DFT results

B<sub>6</sub>CoLu<sub>2</sub> [Pbam]
functional: r2SCAN
Co magnetic moment: 1.17 Bohr magnetons

K<sub>3</sub>S<sub>8</sub>Sc<sub>3</sub>Sn [R-3m]
functional: r2SCAN shifted to the HSE06 gap
refractive index n (λ → ∞): 2.31
high-frequency dielectric constant ε<sub>∞</sub>: 5.33
n(589 nm): 2.44
birefringence in the long-wavelength limit: 0.220
birefringence at 589 nm: 0.243
energy at which direct absorption first reaches 1 per micrometre: 1.60 eV

C<sub>4</sub>CoO<sub>4</sub>Rb [C2/c]
functional: r2SCAN
abs(C<sub>Q</sub>) for Co: 8.49 MHz
highest zero-field quadrupole resonance frequency of the Co nuclei: 1.76 MHz

Fe<sub>6</sub>NiPd<sub>5</sub> [Immm]
functional: r2SCAN
plasma frequency: 6.09 eV
root mean square (RMS) electron velocity on the Fermi surface: 5.62 ×10⁵ m/s
ρ·λ: 9.40 ×10⁻¹⁶ Ω m²
ω<sub>p</sub>,min: 6.04 eV
ħω_p (max): 6.19 eV
resistivity–mean free path product along the best axis: 8.98 ×10⁻¹⁶ Ω m²

Pt<sub>2</sub>RhS<sub>6</sub> [C2/m]
functional: r2SCAN+rVV10
bulk modulus B: 59 GPa

CaS<sub>3</sub>Sr<sub>2</sub> [P-3m1]
functional: r2SCAN+rVV10
abs(C<sub>Q</sub>) for Ca: 0.497 MHz
highest zero-field quadrupole resonance frequency of the Ca nuclei: 0.106 MHz

C<sub>3</sub>H<sub>10</sub>NBr [P2<sub>1</sub>/m]
functional: r2SCAN+rVV10
m<sub>h</sub>* along b: 3.5 m0
m<sub>h</sub>* (21° from a*): 11 m0
hole mass 11° off [10−1]: 23 m0

IrPtRh<sub>6</sub> [P4/mmm], 193Ir Mössbauer parameters
functional: r2SCAN
Ir isomer shift relative to Ir metal: 0.75 mm/s

Mo<sub>2</sub>Ta [I4/mmm]
functional: r2SCAN
450 nm reflectance: 59 %
550 nm reflectance: 54 %
633 nm reflectance: 57 %
650 nm reflectance: 58 %

ScTi<sub>3</sub> [P6<sub>3</sub>/mmc]
functional: r2SCAN
electron spin polarisation at ε<sub>F</sub>: 1 %

V2MoSe6 [C2/m]
functional: r2SCAN+rVV10
V 3d orbital occupancy per atom: 3.8
centre of gravity of the occupied V 3d states with respect to the Fermi energy: -2.37 eV
Mo 4d orbital occupancy per atom: 5.3
centre of gravity of the occupied Mo 4d states with respect to the Fermi energy: -2.95 eV
Se 4p orbital occupancy per atom: 4.3
centre of gravity of the occupied Se 4p states with respect to the Fermi energy: -3.31 eV

Mg<sub>4</sub>Sr<sub>3</sub>Y [P4/mmm]
functional: r2SCAN
Y magnetic moment: 0.12 Bohr magnetons